Computed values

According to rev-vdW-DF2, Bi3 on S-deficient monolayer MoS2 (freestanding, one S vacancy per 16 top S sites) (adsorption only, no surface reaction) (remark: the same calculation in r2SCAN+rVV10 missed its lab check; the flat form isn't level) has an energy of the heaped or upright form relative to the flat-lying form of -0.24 eV.